Relaxed structures from a DFT study of W on Si's site at the perfect 60° dislocation in Si (Fd-3m)

They can include metastable forms and reference structures, such as a clean host or a free molecule. Learned potentials proposed many of the starting structures, and made any amorphous part.

The defect in the dipole's cell (Si575W), relaxed in r2SCAN:
576
Lattice="18.2425 -18.9558 -1.0481 21.6862 18.9558 0.6063 0 0 15.3992" pbc="T T T"
Si 17.632 -2.761 -0.057
Si 23.867 -0.35 -0.146
Si 26.005 0.516 -0.12
Si 19.807 -16.199 0.001
Si 22.098 -15.402 0.017
Si 15.48 -3.6 0.006
Si 22.132 -3.533 -0.024
Si 24.346 -2.7 0.003
Si 15.445 -15.434 0.057
Si 15.623 -13.083 0.122
Si 22.268 -13.033 0.067
Si 24.544 -12.27 0.112
Si 17.832 -12.249 0.08
Si 17.886 -9.887 0.1
Si 24.592 -9.874 0.111
Si 20.1 -9.078 0.08
Si 13.49 -6.841 0.137
Si 20.057 -6.71 0.051
Si 26.844 -6.645 0.133
Si 15.634 -5.954 0.081
Si 22.271 -5.906 0.055
Si 11.295 -3.188 0.14
Si 13.518 -9.159 0.157
Si 26.849 -9.073 0.173
Si 29.098 -5.761 0.203
Si 29.102 -3.308 0.169
Si 11.314 -9.896 0.318
Si 10.895 -0.937 0.328
Si 31.534 -2.639 0.366
Si 9.12 -6.161 0.465
Si 38.781 -0.424 0.507
Si 32.195 -0.326 0.471
Si 34.471 0.397 0.521
Si 6.91 -6.814 0.577
Si 9.141 -3.872 0.576
Si 30.645 3.829 0.648
Si 4.989 -2.747 0.749
Si 34.899 2.737 0.71
Si 33.005 6.756 0.855
Si 5.432 -0.411 0.964
Si 7.708 0.308 1.035
Si 1.133 0.414 0.967
Si 30.789 6.101 0.972
Si 8.399 2.618 1.132
Si 28.586 9.826 1.104
Si 28.447 2.997 1.261
Si 10.848 3.287 1.345
Si 10.843 5.742 1.3
Si 26.434 6.753 1.278
Si 13.088 9.058 1.323
Si 26.398 9.087 1.264
Si 24.297 13.074 1.344
Si 24.629 3.572 1.382
Si 17.686 5.909 1.439
Si 24.289 5.911 1.401
Si 13.098 6.631 1.367
Si 19.897 6.708 1.434
Si 19.836 9.071 1.402
Si 15.344 9.859 1.38
Si 22.045 9.878 1.373
Si 22.093 12.238 1.392
Si 15.388 12.255 1.378
Si 17.662 13.02 1.414
Si 24.454 15.424 1.414
Si 29.055 0.798 1.481
Si 15.641 2.724 1.502
Si 22.433 2.761 1.509
Si 17.855 3.544 1.521
Si 17.826 15.389 1.461
Si 20.112 16.188 1.471
Si 13.982 -0.459 1.677
Si 20.551 -0.403 1.742
Si 16.122 0.386 1.671
Si 27.126 -0.356 1.841
Si 22.729 0.414 1.759
Si 18.737 -15.399 1.937
Si 18.765 -3.563 1.884
Si 14.379 -2.811 1.925
Si 20.952 -2.752 1.878
Si 16.495 -16.237 1.955
Si 18.918 -13.04 1.993
Si 21.159 -12.24 1.992
Si 21.213 -9.872 2.004
Si 16.782 -9.099 2.027
Si 23.452 -9.084 2.025
Si 16.735 -6.744 2.006
Si 23.416 -6.705 1.992
Si 18.922 -5.925 1.967
Si 25.649 -5.894 2.035
Si 12.365 -3.91 2.043
Si 25.539 -3.513 1.963
Si 27.779 -2.648 2.036
Si 14.556 -12.267 2.051
Si 14.593 -9.929 2.08
Si 27.973 -9.922 2.118
Si 12.43 -6.193 2.115
Si 30.23 -6.623 2.151
Si 10.226 -9.171 2.286
Si 32.519 -5.885 2.254
Si 32.642 -3.498 2.293
Si 34.985 -2.763 2.349
Si 10.224 -6.87 2.353
Si 35.486 -0.43 2.437
Si 31.21 0.656 2.365
Si 5.866 -5.981 2.529
Si 8.126 -2.96 2.538
Si 37.756 0.38 2.451
Si 5.94 -3.65 2.634
Si 31.561 2.949 2.64
Si 33.813 3.626 2.604
Si 10.848 -0.9 2.774
Si 34.03 5.943 2.754
Si 2.181 -0.393 2.892
Si 4.472 0.405 2.931
Si 29.697 6.811 2.948
Si 8.568 -0.676 2.953
Si 4.946 2.743 2.99
Si 29.689 9.115 3.008
Si 7.296 3.464 3.059
Si 7.418 5.856 3.094
Si 27.531 6.038 3.211
Si 9.709 6.597 3.202
Si 11.963 9.898 3.231
Si 25.314 9.907 3.191
Si 25.347 12.24 3.237
Si 12.16 2.623 3.326
Si 27.641 3.721 3.34
Si 14.292 5.874 3.313
Si 23.19 6.721 3.32
Si 16.483 9.068 3.314
Si 23.137 9.075 3.286
Si 18.721 9.858 3.327
Si 18.771 12.227 3.336
Si 21.01 13.03 3.327
Si 25.557 2.785 3.42
Si 14.411 3.491 3.391
Si 21.245 3.557 3.421
Si 21.012 5.911 3.366
Si 16.527 6.688 3.35
Si 21.185 15.391 3.385
Si 23.427 16.226 3.365
Si 12.694 0.302 3.505
Si 19.045 2.751 3.455
Si 17.232 -0.42 3.639
Si 19.396 0.402 3.638
Si 23.905 -0.396 3.721
Si 26.063 0.473 3.748
Si 22.11 -3.557 3.827
Si 17.642 -2.764 3.8
Si 19.805 -16.196 3.85
Si 15.4 -15.43 3.864
Si 22.093 -15.396 3.866
Si 22.265 -13.03 3.916
Si 17.825 -12.254 3.924
Si 17.877 -9.893 3.945
Si 20.092 -9.087 3.926
Si 20.046 -6.722 3.898
Si 15.64 -5.956 3.937
Si 22.26 -5.925 3.903
Si 15.494 -3.6 3.851
Si 11.223 -3.001 3.853
Si 24.324 -2.743 3.858
Si 15.611 -13.079 3.956
Si 24.541 -12.269 3.959
Si 24.589 -9.876 3.96
Si 13.536 -9.182 4.042
Si 26.846 -9.079 4.024
Si 13.51 -6.871 4.042
Si 26.838 -6.654 3.983
Si 29.081 -3.322 4.011
Si 29.091 -5.77 4.05
Si 11.329 -9.904 4.181
Si 31.51 -2.655 4.206
Si 9.135 -6.099 4.307
Si 32.104 -0.33 4.281
Si 34.415 0.402 4.344
Si 6.922 -6.762 4.429
Si 9.137 -3.801 4.404
Si 38.796 -0.431 4.362
Si 34.831 2.747 4.503
Si 5.016 -2.755 4.609
Si 30.766 3.785 4.725
Si 32.999 6.744 4.718
Si 1.124 0.418 4.812
Si 30.787 6.082 4.838
Si 5.531 -0.427 4.851
Si 7.877 0.285 4.97
Si 8.434 2.623 4.992
Si 28.596 9.885 4.959
Si 26.42 6.861 5.106
Si 26.39 9.169 5.108
Si 10.866 3.296 5.204
Si 10.851 5.746 5.156
Si 24.296 5.939 5.239
Si 13.104 6.632 5.219
Si 13.09 9.057 5.175
Si 15.347 9.855 5.232
Si 22.05 9.877 5.219
Si 15.393 12.247 5.232
Si 22.097 12.238 5.24
Si 24.309 13.06 5.187
Si 15.64 2.726 5.346
Si 28.698 2.987 5.311
Si 24.457 3.585 5.336
Si 17.681 5.906 5.291
Si 19.892 6.703 5.287
Si 19.839 9.069 5.251
Si 17.665 13.013 5.265
Si 17.833 15.379 5.313
Si 24.472 15.416 5.267
Si 20.114 16.184 5.321
Si 22.312 2.753 5.394
Si 17.863 3.54 5.365
Si 13.852 -0.5 5.502
Si 16.021 0.377 5.508
Si 20.549 -0.414 5.58
Si 22.708 0.409 5.584
Si 18.764 -3.571 5.74
Si 20.947 -2.761 5.732
Si 27.238 -0.321 5.728
Si 16.46 -16.229 5.779
Si 18.716 -15.401 5.775
Si 18.912 -13.042 5.841
Si 21.156 -12.242 5.843
Si 23.414 -6.706 5.844
Si 18.929 -5.93 5.82
Si 12.296 -3.734 5.808
Si 25.541 -3.508 5.815
Si 14.385 -2.809 5.764
Si 14.582 -12.275 5.908
Si 14.623 -9.949 5.944
Si 21.209 -9.873 5.854
Si 16.795 -9.095 5.88
Si 23.45 -9.086 5.876
Si 16.745 -6.74 5.859
Si 12.388 -6.06 5.932
Si 25.65 -5.892 5.888
Si 27.789 -2.639 5.887
Si 27.973 -9.919 5.969
Si 30.229 -6.62 6.001
Si 10.236 -9.141 6.129
Si 32.519 -5.88 6.1
Si 32.641 -3.492 6.136
Si 10.221 -6.839 6.194
Si 34.985 -2.759 6.19
Si 35.469 -0.423 6.261
Si 37.746 0.383 6.287
Si 31.354 0.65 6.256
Si 5.882 -5.958 6.393
Si 8.188 -2.951 6.414
Si 29.076 0.905 6.427
Si 5.984 -3.628 6.503
Si 33.977 3.626 6.51
Si 31.793 2.938 6.59
Si 34.061 5.951 6.61
Si 2.159 -0.396 6.723
Si 4.432 0.411 6.742
Si 4.944 2.744 6.829
Si 29.702 6.855 6.792
Si 8.771 -0.726 6.912
Si 7.296 3.476 6.898
Si 7.416 5.864 6.939
Si 29.698 9.153 6.854
Si 27.496 6.189 7.034
Si 27.562 3.911 7.114
Si 9.708 6.602 7.051
Si 23.14 9.088 7.138
Si 11.963 9.901 7.081
Si 25.317 9.931 7.059
Si 25.358 12.262 7.098
Si 12.169 2.594 7.186
Si 14.419 3.483 7.247
Si 14.291 5.867 7.168
Si 21.02 5.916 7.218
Si 16.526 6.683 7.205
Si 23.201 6.735 7.167
Si 16.484 9.063 7.166
Si 18.721 9.853 7.177
Si 18.771 12.222 7.188
Si 21.009 13.025 7.176
Si 21.18 15.386 7.234
Si 23.418 16.22 7.204
Si 19.016 2.749 7.326
Si 25.565 2.797 7.269
Si 21.2 3.558 7.315
Si 12.762 0.279 7.431
Si 17.23 -0.417 7.46
Si 23.827 -0.396 7.549
Si 19.407 0.402 7.478
Si 17.634 -2.759 7.647
Si 25.964 0.448 7.558
Si 19.8 -16.2 7.69
Si 15.463 -15.434 7.748
Si 22.093 -15.404 7.711
Si 15.483 -3.594 7.708
Si 22.111 -3.557 7.679
Si 24.32 -2.734 7.705
Si 15.627 -13.083 7.818
Si 22.266 -13.035 7.765
Si 17.833 -12.25 7.778
Si 24.543 -12.272 7.811
Si 17.883 -9.89 7.8
Si 24.59 -9.876 7.811
Si 20.096 -9.085 7.78
Si 13.501 -6.829 7.838
Si 20.048 -6.72 7.753
Si 26.842 -6.647 7.834
Si 15.643 -5.947 7.784
Si 22.261 -5.923 7.756
Si 11.302 -3.175 7.84
Si 13.538 -9.147 7.863
Si 26.848 -9.075 7.875
Si 29.096 -5.758 7.901
Si 29.097 -3.303 7.863
Si 11.339 -9.875 8.025
Si 10.896 -0.927 8.031
Si 31.537 -2.638 8.057
Si 9.129 -6.139 8.17
Si 38.78 -0.423 8.217
Si 32.214 -0.329 8.172
Si 34.488 0.391 8.219
Si 6.914 -6.78 8.29
Si 9.146 -3.855 8.28
Si 4.99 -2.751 8.449
Si 34.93 2.727 8.399
Si 30.777 3.851 8.553
Si 33.02 6.776 8.558
Si 5.431 -0.414 8.664
Si 7.708 0.307 8.735
Si 1.133 0.411 8.67
Si 30.807 6.135 8.675
Si 8.4 2.617 8.832
Si 28.594 9.871 8.818
Si 29.027 0.976 8.877
Si 28.615 3.23 9.049
Si 10.851 3.288 9.045
Si 10.844 5.742 9.002
Si 26.419 6.864 8.995
Si 13.089 9.057 9.025
Si 26.385 9.171 8.979
Si 24.3 13.07 9.039
Si 17.689 5.91 9.143
Si 24.297 5.948 9.093
Si 13.099 6.63 9.068
Si 19.901 6.707 9.14
Si 19.839 9.071 9.103
Si 15.346 9.858 9.082
Si 22.047 9.879 9.071
Si 22.094 12.239 9.091
Si 15.391 12.253 9.082
Si 17.664 13.019 9.115
Si 24.455 15.421 9.111
Si 15.651 2.727 9.212
Si 17.868 3.547 9.24
Si 24.484 3.6 9.194
Si 17.827 15.389 9.165
Si 20.113 16.188 9.172
Si 22.338 2.757 9.262
Si 13.984 -0.455 9.382
Si 16.125 0.389 9.377
Si 20.562 -0.404 9.451
Si 27.202 -0.269 9.51
Si 22.742 0.417 9.473
Si 18.748 -15.399 9.633
Si 18.766 -3.562 9.589
Si 14.383 -2.806 9.629
Si 20.952 -2.752 9.584
Si 16.511 -16.239 9.65
Si 18.922 -13.038 9.692
Si 21.163 -12.236 9.692
Si 21.218 -9.867 9.704
Si 16.79 -9.095 9.732
Si 23.457 -9.075 9.726
Si 16.739 -6.741 9.71
Si 23.424 -6.693 9.693
Si 18.925 -5.923 9.671
Si 25.659 -5.872 9.735
Si 12.369 -3.902 9.745
Si 25.556 -3.483 9.662
Si 27.797 -2.589 9.726
Si 14.573 -12.26 9.752
Si 14.605 -9.924 9.786
Si 27.973 -9.921 9.819
Si 12.438 -6.184 9.816
Si 30.228 -6.617 9.851
Si 10.239 -9.152 9.988
Si 32.517 -5.878 9.955
Si 32.633 -3.489 9.994
Si 34.978 -2.761 10.05
Si 31.136 0.711 9.978
Si 10.233 -6.854 10.056
Si 5.863 -5.97 10.243
Si 8.125 -2.956 10.243
Si 35.462 -0.426 10.156
Si 37.743 0.381 10.16
Si 5.938 -3.642 10.342
Si 33.949 3.616 10.342
Si 31.75 2.931 10.406
Si 34.056 5.942 10.447
Si 10.847 -0.898 10.477
Si 2.181 -0.395 10.595
Si 4.472 0.404 10.632
Si 29.722 6.851 10.648
Si 8.567 -0.673 10.656
Si 4.941 2.743 10.687
Si 29.703 9.148 10.715
Si 7.293 3.463 10.757
Si 7.417 5.856 10.794
Si 27.528 6.182 10.916
Si 9.708 6.598 10.902
Si 11.962 9.902 10.931
Si 25.299 9.939 10.913
Si 12.159 2.622 11.027
Si 14.293 5.873 11.014
Si 23.202 6.734 11.022
Si 16.484 9.068 11.016
Si 23.133 9.085 10.991
Si 18.722 9.858 11.028
Si 18.772 12.227 11.037
Si 25.341 12.264 10.952
Si 21.012 13.03 11.028
Si 25.606 2.851 11.142
Si 14.41 3.491 11.094
Si 27.639 3.9 11.09
Si 21.024 5.914 11.074
Si 16.528 6.687 11.054
Si 21.185 15.391 11.086
Si 23.429 16.223 11.065
Si 12.693 0.302 11.208
Si 19.053 2.754 11.194
Si 21.253 3.562 11.196
Si 17.239 -0.42 11.343
Si 19.406 0.404 11.346
Si 23.985 -0.344 11.423
Si 22.134 -3.53 11.528
Si 17.642 -2.764 11.504
Si 26.172 0.544 11.463
Si 19.806 -16.195 11.553
Si 15.462 -15.433 11.581
Si 22.093 -15.394 11.567
Si 22.266 -13.028 11.616
Si 17.836 -12.248 11.626
Si 17.889 -9.886 11.648
Si 20.102 -9.076 11.628
Si 20.06 -6.708 11.599
Si 15.637 -5.96 11.641
Si 22.275 -5.903 11.604
Si 15.493 -3.603 11.554
Si 11.222 -3.001 11.555
Si 24.352 -2.702 11.558
Si 15.625 -13.077 11.658
Si 24.542 -12.265 11.659
Si 24.592 -9.87 11.66
Si 13.527 -9.193 11.745
Si 26.848 -9.071 11.724
Si 13.506 -6.881 11.744
Si 26.841 -6.643 11.683
Si 29.089 -5.755 11.748
Si 29.084 -3.3 11.708
Si 11.318 -9.928 11.878
Si 31.493 -2.631 11.901
Si 9.134 -6.099 12.009
Si 31.968 -0.278 11.959
Si 34.345 0.412 12.047
Si 6.923 -6.758 12.14
Si 9.137 -3.801 12.108
Si 38.79 -0.428 12.066
Si 34.923 2.73 12.226
Si 5.013 -2.75 12.314
Si 28.8 2.274 12.316
Si 30.719 3.718 12.405
Si 33.003 6.718 12.405
Si 1.121 0.419 12.514
Si 30.793 6.02 12.508
Si 5.532 -0.424 12.554
Si 7.877 0.286 12.673
Si 8.431 2.623 12.692
Si 28.587 9.888 12.661
Si 26.436 6.896 12.85
Si 26.378 9.199 12.829
Si 10.861 3.296 12.903
Si 10.849 5.746 12.855
Si 24.317 5.951 12.941
Si 13.101 6.633 12.918
Si 13.089 9.059 12.874
Si 15.345 9.858 12.932
Si 22.046 9.878 12.925
Si 22.095 12.239 12.944
Si 15.391 12.251 12.931
Si 24.304 13.067 12.902
Si 17.683 5.903 12.993
Si 19.895 6.704 12.991
Si 19.836 9.069 12.954
Si 17.664 13.016 12.965
Si 17.828 15.382 13.014
Si 24.469 15.421 12.975
Si 20.11 16.185 13.021
Si 15.629 2.719 13.052
Si 22.436 2.782 13.146
Si 17.851 3.536 13.08
Si 24.622 3.615 13.124
Si 13.845 -0.515 13.201
Si 16.015 0.368 13.207
Si 20.584 -0.394 13.279
Si 22.754 0.432 13.285
Si 18.777 -3.56 13.44
Si 20.962 -2.743 13.431
Si 16.482 -16.231 13.504
Si 18.731 -15.399 13.488
Si 18.918 -13.038 13.544
Si 21.161 -12.235 13.544
Si 23.43 -6.684 13.543
Si 18.936 -5.92 13.52
Si 12.279 -3.767 13.508
Si 25.576 -3.463 13.515
Si 14.368 -2.83 13.464
Si 27.313 -0.246 13.488
Si 14.591 -12.269 13.608
Si 14.627 -9.945 13.643
Si 21.218 -9.864 13.555
Si 16.8 -9.09 13.58
Si 23.459 -9.071 13.577
Si 16.751 -6.735 13.559
Si 12.357 -6.103 13.632
Si 25.666 -5.859 13.587
Si 27.83 -2.583 13.598
Si 27.974 -9.917 13.667
Si 30.227 -6.614 13.697
Si 10.169 -9.231 13.821
Si 32.515 -5.87 13.796
Si 32.631 -3.477 13.831
Si 10.182 -6.906 13.89
Si 34.977 -2.754 13.891
Si 35.435 -0.414 13.952
Si 37.729 0.386 13.984
Si 31.267 0.686 13.994
Si 5.878 -5.958 14.098
Si 8.186 -2.952 14.116
Si 5.982 -3.628 14.206
Si 31.851 2.929 14.235
Si 34.023 3.641 14.187
W 28.536 3.718 14.313
Si 34.071 5.96 14.305
Si 2.161 -0.392 14.423
Si 4.433 0.416 14.442
Si 29.014 1.074 14.467
Si 4.944 2.747 14.531
Si 29.628 6.647 14.461
Si 29.613 9.012 14.532
Si 8.77 -0.728 14.614
Si 7.296 3.478 14.599
Si 7.417 5.865 14.638
Si 27.367 5.851 14.714
Si 9.708 6.604 14.75
Si 23.138 9.083 14.843
Si 11.963 9.905 14.779
Si 25.313 9.928 14.782
Si 25.355 12.261 14.812
Si 12.16 2.59 14.884
Si 26.107 2.934 14.946
Si 14.405 3.48 14.945
Si 14.288 5.865 14.865
Si 21.028 5.915 14.918
Si 16.523 6.683 14.902
Si 23.211 6.73 14.872
Si 16.481 9.064 14.864
Si 18.718 9.855 14.878
Si 18.768 12.223 14.887
Si 21.006 13.027 14.878
Si 21.177 15.387 14.934
Si 23.414 16.226 14.908
Si 19.032 2.749 15.022
Si 21.225 3.557 15.013
Si 12.757 0.273 15.128
Si 17.232 -0.418 15.155
Si 19.41 0.402 15.168
